Q: What does r2SCAN give for Ca3CeN6Pu2 (C2/m)?
A: The average QTAIM charge of Ca is 1.46 e, the average QTAIM charge of Ce is 1.96 e, the average QTAIM charge of Pu is 2.00 e and the average QTAIM charge of N is -1.72 e.

Q: What does r²SCAN+rVV10 give for As6Ca3MgPa2 (C2/m)?
A: The average QTAIM charge of Ca is 1.44 e, the average QTAIM charge of Pa is 1.93 e, the average QTAIM charge of Mg is 1.65 e and the average QTAIM charge of As is -1.64 e.

Q: What does r2SCAN give for Ir2TaV (P4/mmm)?
A: The theoretical fundamental gap including spin–orbit effects is 0.00 eV.

Q: What does r²SCAN shifted to the HSE06 gap give for MgO12Te3W (P2)?
A: The RI (long-wavelength limit) is 2.11, the ε_inf is 4.46, the index of refraction n for 589 nm light is 2.23, the double refraction at long wavelengths is 0.200, the optical anisotropy Δn (589 nm) is 0.275 and the lowest photon energy with direct absorption coefficient α_dir ≥ 1 μm⁻¹ is 2.80 eV.

Task: estimate the r2SCAN result for CaTaSbO6 (P-31c).
Answer: principal EFG component Vzz at the Ca site -0.08 ×10²¹ V/m², ηQ(Ca) 0.00, magnitude of CQ(Ca) 0.079 MHz, highest-frequency Ca NQR line 0.017 MHz, principal EFG component Vzz at the Ta site 15.3 ×10²¹ V/m² and ηQ(Ta) 0.00

Task: estimate the r2SCAN result for the 119Sn Mössbauer spectrum of BiSn5Y8 (I-4).
Answer: mean IS (vs. CaSnO3 or SnO2) 1.81 mm/s

Task: estimate the r2SCAN result for BiCdClS2 (Pnma).
Answer: valence-band separation Ev1 − Ev2 0.00 eV

Task: estimate the r2SCAN result for Ni2Pt5Ta (Pbam).
Answer: shortest Ta–Pt distance 2.65 Å and shortest Ni–Pt distance 2.67 Å

Task: estimate the r2SCAN result for InNSc2Zr (P4/mmm).
Answer: principal EFG component Vzz at the N site -0.76 ×10²¹ V/m², ηQ(N) 0.00, magnitude of CQ(N) 0.374 MHz and highest-frequency N NQR line 0.281 MHz

Q: What does r2SCAN give for AgSc2Zr (P4/mmm)?
A: The plasma frequency ωp is 3.94 eV, the Fermi-surface rms average of vF is 3.59 ×10⁵ m/s, the resistivity–mean free path product (ρλ) is 11.9 ×10⁻¹⁶ Ω m², the lowest plasma frequency ωp is 3.33 eV, the ωp,max is 4.21 eV and the resistivity–mean free path product along the best axis is 10.6 ×10⁻¹⁶ Ω m².

Q: What does r²SCAN+rVV10 give for C10H11BrN4 (P-1)?
A: The average Bader volume per C atom is 9.7 Å3, the average Bader volume per H atom is 6.2 Å3, the average Bader volume per N atom is 13.5 Å3 and the average Bader volume per Br atom is 38.1 Å3.

Task: estimate the r²SCAN+U result for BaMn2O14P4 (P-1).
Answer: principal EFG component Vzz at the Ba site 13.8 ×10²¹ V/m², ηQ(Ba) 0.22, magnitude of CQ(Ba) 78.8 MHz, highest-frequency Ba NQR line 39.7 MHz, principal EFG component Vzz at the Mn site -5.59 ×10²¹ V/m² and ηQ(Mn) 0.21